When TiMoN$_2$ in P3m1, #156 is calculated with PBE, the theoretical density is 7.175 g cm⁻³, the avg. NN distance r$_{NN}$ is 2.149 Å, the cell length a is 2.875 Å and the unit cell dimension c is 22.23 Å.
We ran PBE+rVV10L on CuZr in Pm$\bar{3}$m, #221 and found that its density of states within about 0.2 eV of the Fermi energy is 1.359 states/eV per atom and its mean Fermi velocity ⟨v$_F$⟩ is 2.985 10⁵ m/s.